ZrVNb2 (#44) by r2SCAN+D3(BJ) (remark: doubtful: it includes the strain energy of another functional's geometry) => ΔE_mix vs. Fd-3m VNb and Fd-3m ZrNb -4.137 meV/atom